First-principles data

formula; space group; system; functional; remark; formation energy [eV]
Sc4RhZnGa2; R-3m; Ga(Rh)[0], 32-atom cell, from the pure elements; PBEsol; -; 0.48
Zr2PdAu3; P4mm; neutral Pd-on-Au antisite (next to 5 Au and 5 Zr), 24-atom cell, from the pure elements; SevenNet-0 (machine-learned potential); -; -0.27
ordered Ga0.5Al0.5P0.75As0.25; C2; v(Al)[0], 32-atom cell, from the pure elements; LDA; doubtful: it includes the strain energy of another functional's geometry; 4.60
Ga4AlAs4Sb; R3m; neutral As vacancy (site 2 of 4), 30-atom cell, from the pure elements; r2SCAN+rVV10; doubtful: it includes the strain energy of another functional's geometry; 4.53
Mg2ScZn; F-43m; v(Mg)[0] (next to 4 Mg and 4 Zn), 32-atom cell, from the pure elements; PBEsol; doubtful; 0.78
Pb3SnS3Se; Cm; Pb(Sn)[0] (next to 6 S), 48-atom cell, from the pure elements; optB88-vdW; -; -0.33
ordered Hf0.25Zr0.75; Pmm2; Zr(Hf)[0], 32-atom cell, Hf-rich; HSE06; doubtful: it includes the strain energy of another functional's geometry; 0.00
ZnTiN2; I-42d; v(Zn)[0], 40-atom cell, from the pure elements; PBEsol; -; 5.24
Ca3Sn; P63/mmc; neutral Ca-on-Sn antisite, 24-atom cell, Sn-rich; HSE06; doubtful: it includes the strain energy of another functional's geometry; 4.82
Nb5Ru3; P4/mmm; v(Ru)[0] (site 2 of 2), 32-atom cell, Ru-rich; PBEsol; -; 1.73
NaGeP; P6_3mc; Ge(P)[0], 24-atom cell, from the pure elements; PBEsol; doubtful; 1.15
Cu11Sb3; Pm; neutral Sb vacancy (site 2 of 3), 28-atom cell, Cu-rich; r2SCAN+SOC; doubtful: it includes the strain energy of another functional's geometry; 1.78